Computed values

* ScGaAs<sub>2</sub>O<sub>8</sub> (P-4, #81): MACE-MPA-0 (machine-learned potential) B<sub>0</sub> 20 GPa
* Ga<sub>3</sub>Al<sub>2</sub>N<sub>3</sub>As<sub>2</sub> (R3m, #160): MACE-MPA-0 (machine-learned potential) formation energy from the elements -0.37 eV/atom
* Cs<sub>3</sub>LuCl<sub>3</sub>Br<sub>3</sub> (R3m, #160): PET-OMAD-S (machine-learned potential) V/N 41.7 Å³/atom
* ZnGeTe<sub>2</sub> (R-3m, #166): LDA N(E) within ~0.2 eV of E<sub>F</sub> 0.306 states/eV per atom, ⟨v<sub>F</sub>⟩ 8.044 10⁵ m/s, G<sub>H</sub> 28.94 GPa, E<sub>VRH</sub> 75.25 GPa, single-crystal elastic constant C11 98.72 GPa, single-crystal elastic constant C12 42.46 GPa
* YMg<sub>3</sub>Si<sub>2</sub> (P6/mmm, #191), under an applied pressure of 1.5 GPa: GGA-PBEsol volume change -2.280 %
* ZnPdSr$_{2}$Si$_{6}$ (Cm, monoclinic): GGA-PBEsol N(E) within ~0.2 eV of E<sub>F</sub> 0.244 states/eV per atom
* ordered Ta<sub>0.5</sub>Nb<sub>0.5</sub>Al<sub>3</sub> (C2/m, #12): PET-MAD-S 1.6 (machine-learned potential) V/N 15.7 Å³/atom
* La<sub>2</sub>PbSnO<sub>6</sub> (I4/m, #87): GGA-PBE electron band mass 1.44 m0